DFT results

parallel bilayer GaSe sliding from the AbbA BccB to the AbbA CaaC configuration, out-of-plane pressure of 2 GPa, stacking labeled bottom to top, anions in uppercase
functional: optB86b-vdW
remark: not checked against measurements; sensitive to the choice of valence shells
formation energy of a shear domain wall within the FK model: 0.982 eV/nm
tensile DW energy (FK model): 1.579 eV/nm
tensile soliton width (Frenkel-Kontorova model): 4.56 nm

antiparallel bilayer of Bi2Te3 sliding from AbCaB CbAcB to AbCaB AcBaC stacking, site order: bottom to top, uppercase = anion
functional: r2SCAN+rVV10
remark: not checked against measurements
formation energy of a shear domain wall within the FK model: 0.849 eV/nm
tensile DW energy (FK model): 1.398 eV/nm
tensile soliton width (Frenkel-Kontorova model): 5.85 nm